{"formula": "AlNi4Mn", "sg": "C2/m, #12", "xc": "r2SCAN", "average Bader volume per Mn atom [Å3]": 10.7, "average Bader volume per Ni atom [Å3]": 12.9, "average Bader volume per Al atom [Å3]": 5.6}
{"formula": "Mn9W2Hf", "sg": "R-3m, #166", "xc": "r2SCAN", "average Bader volume per Hf atom [Å3]": 14.6, "average Bader volume per W atom [Å3]": 18.1, "average Bader volume per Mn atom [Å3]": 12.7}
{"formula": "IrCo3La2As4", "sg": "P-4m2, #115", "xc": "r2SCAN", "average Bader volume per La atom [Å3]": 19.8, "average Bader volume per Co atom [Å3]": 12.9, "average Bader volume per Ir atom [Å3]": 20.5, "average Bader volume per As atom [Å3]": 18.2}
{"formula": "RaFrP", "sg": "Pnma, #62", "xc": "r²SCAN+rVV10", "average Bader volume per Fr atom [Å3]": 43.6, "average Bader volume per Ra atom [Å3]": 34.5, "average Bader volume per P atom [Å3]": 45.3}
{"formula": "Ag6UF12", "sg": "R-3", "xc": "r2SCAN", "average Bader volume per Ag atom [Å3]": 19.7, "average Bader volume per U atom [Å3]": 15.6, "average Bader volume per F atom [Å3]": 14.6}
{"formula": "Co2NbSc", "sg": "P4/mmm, #123", "xc": "r2SCAN", "average Bader volume per Sc atom [Å3]": 10.8, "average Bader volume per Nb atom [Å3]": 14.6, "average Bader volume per Co atom [Å3]": 17.6}
{"formula": "L12 IrMn3", "xc": "r2SCAN", "average Bader volume per Mn atom [Å3]": 11.5, "average Bader volume per Ir atom [Å3]": 21.0}
{"formula": "Hf3Se4", "sg": "P63/m", "xc": "r2SCAN", "average Bader volume per Hf atom [Å3]": 14.3, "average Bader volume per Se atom [Å3]": 29.0}
{"formula": "GaAu4Ag3", "sg": "I4/mmm, #139", "xc": "r2SCAN", "average Bader volume per Ag atom [Å3]": 15.8, "average Bader volume per Au atom [Å3]": 19.2, "average Bader volume per Ga atom [Å3]": 13.4}
{"formula": "Cu2FeV3P6O24", "sg": "P1, #1", "xc": "r²SCAN+U", "average Bader volume per Cu atom [Å3]": 11.6, "average Bader volume per Fe atom [Å3]": 7.3, "average Bader volume per V atom [Å3]": 6.8, "average Bader volume per P atom [Å3]": 2.8, "average Bader volume per O atom [Å3]": 14.9}
{"formula": "MoCa2K3O6", "sg": "C2/m, #12", "xc": "r²SCAN+U", "average Bader volume per K atom [Å3]": 17.9, "average Bader volume per Ca atom [Å3]": 11.8, "average Bader volume per Mo atom [Å3]": 9.8, "average Bader volume per O atom [Å3]": 15.1}
{"formula": "Y8NTe4S3", "sg": "R-3m", "xc": "r2SCAN", "average Bader volume per Y atom [Å3]": 16.3, "average Bader volume per N atom [Å3]": 19.4, "average Bader volume per Te atom [Å3]": 38.5, "average Bader volume per S atom [Å3]": 27.5}